Computed values

MACE-MPA-0 (machine-learned potential) run on TiAl3-type Ga3Nb finished: lowest optical phonon at the zone centre (negative if imaginary) = 85.76 cm⁻¹